| Crystal | Symmetry | System | Functional | Remark | E_b,n (classical, CC diagram, q = -1 before capture) [eV] | Marcus-theory energy barrier to electron capture, initial charge -1 [eV] |
|---|---|---|---|---|---|---|
| monoclinic HfO₂ | P2₁/c | F interstitial adjacent to the H interstitial, net spin 1 μB at charge -1 and 0 μB at charge -2, in a metastable form at charge -2 | DD-r2SCAN | one charge is never the lowest (negative U); the pair isn't bound at some charges; such barriers missed their lab check, and real ones can be far lower | 0.08 | 0.08 |